transition-state theory with Eckart tunneling on ωB97M-V//ωB97X-D3(BJ) gives the gas-phase conversion of NiCl₂ to Ni(SiCl₃)Cl via silylation by Si₂Cl₆ with release of SiCl₄ (remark: not checked against measurements; needs a change of spin, so may be far slower) a log10 of the reaction probability per collision (100 °C, triplet path, high-pressure limit) of -15.4, a log10 of the reaction probability per collision (200 °C, triplet path, high-pressure limit) of -13.1, a log10 of the reaction probability per collision (300 °C, triplet path, high-pressure limit) of -11.6 and a log10 of the reaction probability per collision (400 °C, triplet path, high-pressure limit) of -10.5.